Simulation summary

According to HSE06 hybrid DFT, a Cu–Lu defect pair (Cu(i)–Lu(Hf)) in m-HfO2 (charge -1, spin 1/2, about C1 symmetry, nucleus: Hf with 7 O at 2.03 to 2.28 Å, 4.31 Å from the atom with the most spin) (remark: this charge is never the stable one) has a Voronoi spin population of the atom of 0.018 electrons, an atomic s spin population ρs (PAW sphere) of 0.001 electrons, a PAW-sphere p spin population of the atom of 0.001 electrons and a d-orbital spin population in the atom's PAW sphere of 0.018 electrons.